The etch step (*Si)2(*SiCl)Si• + SF6(g) → (*Si)2(*SiCl)SiF + SF5(g) (the dangling bond taking F from SF6) on Si(100)(2×1) with two Cl atoms per dimer (one on each Si) (1.18 nm² cell) was studied in HSE06-D3(BJ)//r2SCAN+rVV10 (remark: its k-points omit Γ, so the gap may be too wide), where its vacuum-referenced energy of the slab's lowest unoccupied state after reaction and desorption of any volatile product equals -4.66 eV.

The etch step (*O)3Si(CF3) + HCl(g) → (*O)3SiCl + CHF3(g) (HCl replacing CF3) on hydroxylated (101) face of α-cristobalite (SiO2) bearing 4.9 Q³ silanols per nm² (1.63 nm² cell) was studied in HSE06-D3(BJ)//r2SCAN+rVV10, where its vacuum-referenced energy of the slab's lowest unoccupied state after reaction and desorption of any volatile product equals -1.44 eV.